First-principles data

Q: What does transition-state theory on r²SCAN+rVV10 give for the reaction Mo(MeCp)(CO)2(NO) → Mo(MeCp)(CO)(NO)* + CO* (Mo(MeCp)(CO)2(NO) = dicarbonyl(methylcyclopentadienyl)(nitrosyl)molybdenum) on bare Ru(0001) (1.01 nm² cell, gas at 10 Pa) (remark: this method missed its lab check on sticking probabilities; a structure isn't fully relaxed)?
A: The Arrhenius Ea of the reaction from the adsorbed state at 250 °C is 0.51 eV, the lg(A/s⁻¹) for the forward reaction of the adsorbed reactant, T = 250 °C is 13.6, the decadic logarithm of the rate coefficient in s⁻¹ for reaction out of the adsorbed state at 250 °C is 8.7, the base-10 logarithm of the reverse rate coefficient in s⁻¹ at 250 °C is 3.1 and the log10 of the reactive sticking probability at 250 °C is 0.0.